{"compound": "amorphous In-Ga oxide (In:Ga = 1:1)", "system": "In atom (bonded to 6 O; 3.42 Å from the defect) at interstitial H (charge -1; as a hydroxyl; nearest metals Ga at 2.5 Å, In at 2.6 Å, Ga at 2.8 Å, In at 3.2 Å and In at 3.3 Å)", "method": "r2SCAN meta-GGA", "remark": "not checked against measurements; a learned potential made the glass; metals trap two of the electrons, and in HSE06 such forms are almost never as stable as charge +1; without the cell's charged background, about 0.2 eV higher per unit of positive charge; with the core hole its sign may differ", "In 1s XPS binding energy shift (initial-state approximation) referenced to the mean of all In sites in the defect-free film [eV]": -0.28, "In 1s binding energy shift without final-state effects, relative to the same atom in the absence of the defect [eV]": 0.15}